{"formula": "near-interface N_O plus F in an a-SiO2/a-InGaZnO4 stack", "case": "depth in a-InGaZnO4 = 1.3 Å, relative to interface 1", "xc": "DFT-HSE06", "remark": "one site in one model; a metastable level; the glass itself may hold the carrier; includes a wider rearrangement of the stack; an unsure charge correction; its depth differs with its charge; this method missed its lab check", "trap energy ET − EV for the +6/+5 transition, with respect to the a-InGaZnO4 valence band [eV]": 1.98, "trap energy ET − EV for the +5/+4 transition, with respect to the a-InGaZnO4 valence band [eV]": 0.00, "trap energy ET − EV for the +4/+3 transition, with respect to the a-InGaZnO4 valence band [eV]": 2.43, "trap energy ET − EV for the +2/+1 transition, with respect to the a-InGaZnO4 valence band [eV]": 2.60}